We ran RPBE//r2SCAN+rVV10 on the reaction H(g) + F* → HF(g) (abstraction by a radical) at a surface Si atom on F-covered Si(111) (1.15 nm² cell) (remark: r2SCAN+rVV10 missed its lab check on barriers) and found that its activation energy from the adsorbed state is 0.72 eV, its transition-state energy relative to the separated reactants is 0.78 eV, its reverse activation energy from the adsorbed products is 1.29 eV and its ΔE‡_overall, largest rise from any state to a subsequent one, desorption step included is 0.78 eV. We ran RPBE//r2SCAN+rVV10 on the reaction O-H* + SiCl4 + pyridine → O-SiCl3* + pyridine·HCl (first ligand exchange) on α-cristobalite SiO₂(101) with a single-silanol density of 4.9 nm⁻² (lateral cell size 1.63 nm²) (remark: r2SCAN+rVV10 missed its lab check on barriers) and found that its activation energy from the adsorbed state is 0.86 eV, its transition-state energy relative to the separated reactants is 0.91 eV, its reverse activation energy relative to the adsorbed products is 1.37 eV and its effective activation barrier E_eff (maximum height of any state above any preceding state, desorption included) is 0.91 eV. When the etch step (*N)SiF3 + HCl(g) → *NH + SiClF3(g) (HCl breaking the last Si-N back bond; once the site has reacted with 2 HF) on OH/NH-terminated β-Si₃N₄(0001) (6.0 OH/nm², 6.0 NH/nm²) (1.50 nm² slab model) is calculated with r2SCAN+rVV10 (remark: this method missed its lab check on barriers; a higher saddle may lie on the way; a proton is already shared or passed in the adsorbed state; other bonds change too; the reference surface relaxed to a lower form; the surface is metastable, as it has a lower form), the activation energy from the adsorbed state is 1.51 eV. We ran r2SCAN+rVV10 on the reaction O-GaMe2* + H2O → O-GaMe(OH)* + CH4 (co-reactant's ligand exchange; following O-H* + GaMe3 → O-GaMe2* + CH4; the grafted Ga is bonded to one O and one OH of the surface) on hydroxylated HfO₂(1̄11) of the monoclinic phase, with 2.3 terminal and 2.3 bridging OH groups per nm² (lateral cell size 1.31 nm²) (remark: this method missed its lab check on barriers; a higher saddle may lie on the way; the barrier may be largely the molecule's release from another site) and found that its activation energy from the adsorbed state is 1.22 eV, its transition-state energy relative to the separated reactants is -0.21 eV and its reverse activation energy relative to the adsorbed products is 1.84 eV. When the reaction Si-O + HCl → Si-Cl + H-O of one molecule with one Si-O bond in glassy Al₂SiO₅ (at the bond with the lowest TS energy found) is calculated with r2SCAN on r2SCAN+rVV10 geometries (remark: barely checked against measurements; a learned potential made the glass; probably about 0.2 eV too low, to judge by coupled cluster on molecules; the search is unsure in glasses with a metal; the molecule may have easier ways to react; the attacked bond doesn't fully break), the barrier to reaction from the molecule's energetically most favourable state beside the bond is 0.61 eV. We ran r2SCAN on r2SCAN+rVV10 geometries on the reaction Ti-O + H2 → Ti-H + H-O of one molecule with one Ti-O bond in amorphous SrTiO3 (at one 1.98 Å bond picked for a low transition state, with the attacked Ti bonded to 5 O, and the leaving O to 3 Ti and 1 Sr at angles of 96°, 107° and 156° to the bond) (remark: barely checked against measurements; a learned potential made the glass; other bonds change too; probably about 0.2 eV too low, to judge by coupled cluster on molecules; the search is unsure in glasses with a metal; reducing the cations instead may be far more favourable; includes the molecule's move from another atom, where it may react more easily; the attacked bond doesn't fully break) and found that its barrier to reaction from the molecule's energetically most favourable state beside the bond is 0.43 eV. We ran RPBE//r2SCAN+rVV10 on the reaction Ga(C2H5)3(g) → Ga(C2H5)2* + C2H5* (dissociative adsorption; Ga(C2H5)2 goes to the As atom and C2H5 to the Ga atom) at two bonded surface atoms (bare Ga and bare As) on (2×2) reconstruction of clean GaAs(111)A (lateral cell area of 1.66 nm²) (remark: r2SCAN+rVV10 missed its lab check on barriers) and found that its activation energy from the adsorbed state is 0.30 eV, its transition-state energy relative to the separated reactants is 0.74 eV, its reverse reaction barrier is 0.66 eV and its overall kinetic barrier (largest cumulative energy climb between any state and a later one) is 0.74 eV. When the reaction GeH3SiH3(g) → GeH3* + SiH3* (dissociative adsorption; the two halves go to facing atoms of two dimer rows) at whichever two nearby dimer atoms give the lowest path (bare Ge and bare Ge) on adsorbate-free Ge(001)-(2×1) (lateral cell area of 2.56 nm²) is calculated with r2SCAN+rVV10 (remark: this method missed its lab check on barriers), the activation energy from the adsorbed state is 0.55 eV, the transition-state energy relative to the separated reactants is -0.06 eV, the reverse reaction barrier is 1.49 eV and the overall kinetic barrier (largest cumulative energy climb between any state and a later one) is 0.55 eV. We ran RPBE//r2SCAN+rVV10 on the etch step NF3(g) → F (on 1 Al) + NF2 (on 1 O), with the surface's O-Al and O-Al formed (NF3 breaking its N-F bond) on bare (0001) surface of α-Al₂O₃ (A = 1.37 nm² per surface cell) (remark: not checked against measurements; a lower path may exist) and found that its activation energy from the adsorbed state is 0.25 eV, its transition-state energy relative to the separated reactants is 0.20 eV, its Ea,rev is 1.32 eV and its overall barrier height, max(Ej − Ei) for state j after state i is 0.25 eV. We ran rev-vdW-DF2//r2SCAN+rVV10 on the etch step (*Ge)(*Si)SiF2 + HF(g) + H2O(g) → (*Ge)SiF3 + *SiH + H2O(g) (HF breaking the Si-Si back bond, with H2O as the proton's relay; once the site has reacted with 1 HF) on (100)-oriented Si₀.₅Ge₀.₅ with a 2×1 surface whose dimer atoms each carry one H (reactive Si, pre-reaction bond lengths F 1.60, F 1.61, Si 2.35, Ge 2.39 Å, 2.35 Å bond broken, 1.22 nm² supercell) (remark: r2SCAN+rVV10 missed its lab check on barriers; a lower path may exist; one random arrangement of the alloy) and found that its activation energy from the adsorbed state is 1.18 eV, its transition-state energy relative to the separated reactants is 0.42 eV and its reverse activation energy relative to the adsorbed products is 1.64 eV. We ran r2SCAN+rVV10 on the reaction Al(CH3)3(g) → Al(CH3)2* + CH3* (dissociative adsorption; Al(CH3)2 goes to the Sb atom and CH3 to the Al atom) at two bonded surface atoms (bare Al and bare Sb) on clean AlSb (110) (lateral cell area of 1.61 nm²) (remark: this method missed its lab check on barriers) and found that its activation energy from the adsorbed state is 0.17 eV, its transition-state energy relative to the separated reactants is -1.04 eV and its reverse reaction barrier is 0.33 eV. When the reaction SiH3* → SiH2* + H* (decomposition of an adsorbed fragment; the group's H moves to a surface C atom that is bonded to its site) at the two atoms of one dimer (C-SiH3 and bare C) on 2×1-reconstructed diamond(001) surface, otherwise fully H-terminated (lateral cell area of 1.01 nm²) is calculated with r2SCAN+rVV10 (remark: this method missed its lab check on barriers), the barrier height is 0.95 eV and the reverse reaction barrier is 1.51 eV.